Calculated properties

| Crystal | Symmetry | System | Method | Remark | Result | experimental value |
|---|---|---|---|---|---|---|
| tetragonal Fe2PBr | No. 99 | - | rev-vdW-DF2 | - | ΔEf -0.09 eV per atom | - |
| monoclinic In3P2Sb | No. 3 | - | r2SCAN meta-GGA | - | cell length a 6.121 Å; lattice parameter b 6.128 Å; cell parameter along the c axis 9.661 Å | - |
| Ni3Fe | - | (111) thin film, t ≈ 10 Å, outermost Ni atoms replaced with Pd | revPBE | - | work function Φ 4.86 eV | - |
| W2Co2BP | Pmn21 | - | DFT (PBEsol) | - | average volume per atom 10.9 Å³/atom | - |
| Al3PSb2 | Imm2 | - | DFT (PBEsol) | - | cell length a 4.194 Å; lattice parameter b 12.58 Å; cell parameter along the c axis 5.916 Å | - |
| cubic Al3GaP4 | No. 215 | - | DFT-LDA | doubtful: it includes the strain energy of another functional's geometry | mixing enthalpy with respect to F-43m AlP and F-43m GaP 3.032 meV atom⁻¹ | - |
| orthorhombic Ta2O5 | No. 65 | (010)-oriented surface, thickness t = 6.5 Å | DFT (PBEsol) | - | conduction band minimum below the vacuum level 3.79 eV | Ta2O5 (phase not stated): electron affinity = 3.3 eV |
| InGaS2 | R3m | sheet, 2 layers | HSE06@PBE | - | computed band gap Eg 2.25 eV | - |